{"compound": "C2H5* on Ir(111) at an EtCp precoverage of 1.9 nm⁻²", "system": "1.61 nm² of surface per periodic cell", "method": "optB88-vdW//rev-vdW-DF2", "remark": "the same calculation in rev-vdW-DF2 missed its lab check on clean surfaces; the clean surface's cell may differ in width", "change in E_ads with respect to the pristine surface (positive = less strongly bound) [eV]": -0.04}
{"compound": "Mo(PhEt)2 adsorbed on Mo(321) precovered with 7.8 O per nm²", "system": "1.67 nm² cell, PhEt: ethylbenzene", "method": "optB88-vdW//rev-vdW-DF2", "remark": "the same calculation in rev-vdW-DF2 missed its lab check on clean surfaces; a pose with a barely broken bond is lower; an adsorbate's ring lies on the surface, and has nearly left its metal; an adsorbed state may be short-lived; it binds differently on the clean surface", "change in E_ads with respect to the pristine surface (positive = less strongly bound) [eV]": 3.13}
{"compound": "SiH3CH3 on Si-terminated C54 TiSi2(111) with preadsorbed CH3 (10.3 nm⁻²)", "system": "1.36 nm² of surface per periodic cell", "method": "optB88-vdW//rev-vdW-DF2", "remark": "the same calculation in rev-vdW-DF2 missed its lab check on clean surfaces; the surface itself rearranges; the layer rearranges into a lower form than its reference; the layer has a lower arrangement that the search missed; may include a further rebuilding of the surface; it binds differently on the clean surface", "change in E_ads with respect to the pristine surface (positive = less strongly bound) [eV]": 0.07}
{"compound": "N2H4 on chd-precovered Ru(0001) (1.9 chd/nm²)", "system": "1.59 nm² cell, chd: 1,3-cyclohexadiene", "method": "optB88-vdW//rev-vdW-DF2", "remark": "the same calculation in rev-vdW-DF2 missed its lab check on clean surfaces; the clean surface's cell may differ in width", "change in E_ads with respect to the pristine surface (positive = less strongly bound) [eV]": 0.39}
{"compound": "SiH3CH3 on Si-terminated tetragonal MoSi2(112) with 2.4 (CH3)3CN nm⁻² preadsorbed", "system": "1.65 nm² of surface per periodic cell", "method": "rev-vdW-DF2", "remark": "this method missed its lab check on clean surfaces; the clean surface's cell may differ in width", "change in E_ads with respect to the pristine surface (positive = less strongly bound) [eV]": 0.01}
{"compound": "CO2 adsorbed on Rh(211) with an O precoverage of 7.5 nm⁻²", "system": "1.07 nm² of surface per periodic cell", "method": "RPBE//rev-vdW-DF2", "remark": "the same calculation in rev-vdW-DF2 missed its lab check on clean surfaces; it binds differently on the clean surface", "change in E_ads with respect to the pristine surface (positive = less strongly bound) [eV]": -0.31}
{"compound": "Ni(CO)4 adsorbed on Ni/Si-terminated NiSi(111) precovered with 4.3 I per nm²", "system": "1.16 nm² cell", "method": "r2SCAN+rVV10//rev-vdW-DF2", "remark": "the same calculation in rev-vdW-DF2 missed its lab check on clean surfaces; an adsorbed state may be short-lived; it binds differently on the clean surface", "change in E_ads with respect to the pristine surface (positive = less strongly bound) [eV]": 1.03}
{"compound": "SiH4 adsorbed on Co/Si-terminated CoSi(100) precovered with 3.2 Me-amd per nm²", "system": "1.56 nm² cell, Me-amd: N,N'-dimethylacetamidinate", "method": "r2SCAN+rVV10//rev-vdW-DF2", "remark": "the same calculation in rev-vdW-DF2 missed its lab check on clean surfaces; it may split as it lands; the layer has a lower arrangement that the search missed; the slab's lower magnetic state isn't used; the clean surface's cell may differ in width", "change in E_ads with respect to the pristine surface (positive = less strongly bound) [eV]": 0.18}
{"compound": "Si2H6/Mo3Si(110) (Si termination, PF3 precoverage 3.7 nm⁻²)", "system": "1.35 nm² of surface per periodic cell", "method": "r2SCAN+rVV10//rev-vdW-DF2", "remark": "the same calculation in rev-vdW-DF2 missed its lab check on clean surfaces; the layer rearranges into a higher form than its reference, and a lower one may exist; an adsorbate has partly split", "change in E_ads with respect to the pristine surface (positive = less strongly bound) [eV]": 0.82}
{"compound": "SiH2CH3/iPr-amd-covered CoSi2(111) (Si-terminated, 1.3 iPr-amd/nm²)", "system": "1.49 nm² cell, iPr-amd: N,N'-diisopropylacetamidinate", "method": "optB88-vdW//rev-vdW-DF2", "remark": "the same calculation in rev-vdW-DF2 missed its lab check on clean surfaces; the clean surface's cell may differ in width", "change in E_ads with respect to the pristine surface (positive = less strongly bound) [eV]": 0.24}